First-principles data

| Formula | Case | Method | Remark | Transition-state Si–N distance (reacting atoms) [angstrom] | Transition-state Ti–O distance (reacting atoms) [angstrom] | Transition-state Si–O distance (reacting atoms) [angstrom] | Transition-state Ti–N distance (reacting atoms) [angstrom] |
|---|---|---|---|---|---|---|---|
| amorphous SiO2 with 4.1 OH/nm² | reaction O-[C4H12NSi]* + Ti(NMe2)4 → O-Ti(NMe2)3* + [C4H12NSi]NMe2 (Ti(NMe2)4 = tetrakis(dimethylamido)titanium) at a full inhibitor layer of bis(dimethylamino)dimethylsilane (bound by SiMe2(NMe2)2 + H* → SiC4H12N* + C2H7N; 2.1 per nm²), cell footprint 1.45 nm² | r2SCAN+rVV10 | an unconfirmed saddle; one patch of a glass that a learned potential made; the slab has a lower form | 2.42 | 3.61 | 1.76 | 2.04 |